compound & functional & largest atomic moment [μB] & magnetisation [T] & lead of parallel spins over the best other order [meV per magnetic atom] & experiment \\
\hline
cubic perovskite rubidium manganese trichloride & r2SCAN+U+rVV10 & 4.45 & 0.00 & -44 & RbMnCl3 (phase not stated): ordered moment = 4.2 μB (for Mn, 4.2 K, from (102) magnetic line, neutron diffraction) \\